| Crystal | Space group | Functional | Remark | Mean distance from Cr to its 12 nearest neighbours [Å] |
|---|---|---|---|---|
| orthorhombic Pt8MoCrV2 | No. 69 | r2SCAN meta-GGA | not the ground state; doubtful | 2.754 |